First-principles data

r2SCAN predicts that interstitial C near the interface of amorphous HfO2 on amorphous In3GaZn2O8 (0.9 Å into the amorphous In3GaZn2O8 from interface 2, bonded to 3 O at charge +4, bonded to 1 In + 2 O at charge +2) (remark: one site in one model; one charge is only metastable; includes a wider rearrangement of the stack; not converged with the cell's size; its depth differs with its charge; the same calculation in HSE06 missed its lab check) has a (+4/+3) charge transition level above the VBM of amorphous In3GaZn2O8 of 3.56 eV and a (+4/+2) charge transition level above the VBM of amorphous In3GaZn2O8 of 2.21 eV.